With r²SCAN with HSE06 band edges, we obtain for a N atom occupying an O lattice site (NO) in PtLa2BaO5 (P4/mbm) (Wyckoff position 8k (0.36, 0.86, 0.25), at the defect's most favourable chemical potential limit) a ΔEf(q = +1) with the Fermi energy at the VBM of 1.98 eV, a ΔEf(q = 0) with the Fermi energy at the VBM of 3.03 eV and a ΔEf(q = -1) with the Fermi energy at the VBM of 4.44 eV.

Calculations on a Mg atom occupying a Ca lattice site (MgCa) in Ca2Se3O8 (P-1) (2i site, fractional coordinates 0.21, 0.34, 0.04, growth regime where this defect forms most readily) with r²SCAN with HSE06 band edges (remark: further charges may be stable) yield a ΔEf(q = 0) with the Fermi energy at the VBM of 0.49 eV.